Formula & Symmetry & Functional & Result \\
\hline
Au3 Pt1 Sr3 & C2/m & DFT (r2SCAN) & density of states at the Fermi level 0.37 per eV per atom \\
Tl2ZnGeTe4 & I-42m & r2SCAN+rVV10 & ⟨q$_{Bader}$⟩(Tl) 0.48 e; ⟨q$_{Bader}$⟩(Zn) 0.59 e; ⟨q$_{Bader}$⟩(Ge) 0.45 e; ⟨q$_{Bader}$⟩(Te) -0.50 e \\